Task: estimate the DFT-PBEsol result for thorium impurity at the CSL Σ3 (112)[1-10] symmetric tilt boundary in face-centred cubic iridium (one solute atom per 0.72 nm²) (remark: only its sign in r2SCAN was checked against measurements).
Answer: effect of solute on work of separation, per solute atom, Rice-Wang (positive = cohesion-enhancing, negative = embrittling), ground-state solute site on either fracture surface -3.03 eV

Task: estimate the RPBE result for C solute atom at a CSL interface of Ir(111) and Ti(0001) (one solute atom per 1.02 nm², matched at 16:13 surface cells, rotated by 13.9°, Ti strained by 2.7% and 2.7%) (remark: the same calculation in r2SCAN missed its lab check; an idealized interface, with no sites tried inside the Ti; the interface's composition is only metastable; a lower structure may exist; the conductor would break within itself first).
Answer: ΔW_sep per solute atom (Rice-Wang), solute on the Ti fracture surface, negative for embrittlement -1.02 eV